Simulation summary

Compound & Method & Remark & Result \\
\hline
orthorhombic MgSiN$_{2}$ (010)/rhombohedral Ga$_{2}$O$_{3}$ (01-12) & r2SCAN+rVV10 & - & work of separation 3.47 J/m²; shortest distance across 1.68 Å; interface dipole -0.710 eV \\
cubic LaS (100)/cubic Cu (111), fit 2 & r2SCAN+rVV10 & - & work of separation 1.76 J/m²; shortest distance across 2.79 Å; contact potential -2.86 eV \\
Fm-3m Al(100) on P6/mmm HfB2(10-11), fit 3 & r2SCAN+rVV10 & - & work of separation 2.66 J/m²; shortest distance across 2.13 Å; contact potential -0.0292 eV \\
cubic Al (111)/tetragonal Cu$_{2}$HgGeS$_{4}$ (103), fit 2 & r2SCAN+rVV10 & this method failed a lab check: work of separation & work of separation 1.09 J/m² \\
orthorhombic TaNi$_{3}$ (001)/rhombohedral NiS (10-11) & r2SCAN+rVV10 & - & work of separation 2.78 J/m²; shortest distance across 2.10 Å; contact potential -0.543 eV \\
R-3m Bi2Te2S(0001) on R-3m KPrS2(0001) & r2SCAN+rVV10 & - & work of separation 0.228 J/m²; shortest distance across 3.64 Å; interface dipole 1.47 eV \\
P63/m Ba4Ta2O9(0001) on P-3m1 Ba5Ta4O15(0001) & r2SCAN+rVV10 & - & work of separation 1.16 J/m²; shortest distance across 2.53 Å; interface dipole -1.78 eV \\
hexagonal V$_{2}$GaC (0001)/W (111) [Im-3m] & r2SCAN+rVV10 & - & work of separation 4.71 J/m²; shortest distance across 2.37 Å; contact potential 0.601 eV \\